First-principles data

| Compound | Space group | System | Method | Remark | Hole effective mass (harmonic mean over directions) [m₀] |
|---|---|---|---|---|---|
| Li2PCl5 | I4/m, tetragonal | - | DFT (LDA) | doubtful | 0.212 |
| ordered Hf0.5Zr0.5Se2 | - | atomically thin sheet | rSCAN | - | 0.186 |
| CuNbO3 | R-3c | -3.6% uniaxial strain along [1-100], other dimensions held | DFT (LDA) | doubtful | 1.748 |
| strontium hafnium tin oxide (Sr2HfSnO6) | I4/m, tetragonal | - | DFT-PBE | doubtful | 2.211 |